MS2 gives orthorhombic NbW2Mo [Cmm2, #35] a mean density of states in a window of roughly ±0.2 eV centred on EF of 0.408 states/eV per atom and an avg. Fermi velocity vF of 7.356 10⁵ m/s.

PBE gives monoclinic In3BN4 [Pm, #6] (remark: doubtful: the gap is so narrow that the bands may be inverted) an effective mass of electrons of 0.07 m0.

rigid-ion Morse (force field) gives tetragonal gamma-LiAlO2 (+1% biaxial strain parallel to (001)) an energy relative to the unstrained structure of 0.686 meV atom⁻¹ and an average in-plane stress (tensile positive) of 1.115 GPa.

PBE+U predicts that hexagonal WTaO4 [P-6m2, #187] has a mean density of states in a window of roughly ±0.2 eV centred on EF of 0.495 states/eV per atom.